First-principles data

According to DFT (r2SCAN), Ni14SiTi (P4/mmm, tetragonal) has a formation energy of -0.18 eV atom⁻¹.
At the DFT (r2SCAN) level, IrZn5Zr6 (Cmmm, orthorhombic) shows a formation energy of -0.41 eV atom⁻¹.
At the DFT (r2SCAN) level, Al5BaCu2 (Immm, orthorhombic) shows a formation energy of -0.30 eV atom⁻¹.
According to DFT (r2SCAN), Hf2ZnAs (P21/m) has a formation energy of -0.68 eV atom⁻¹.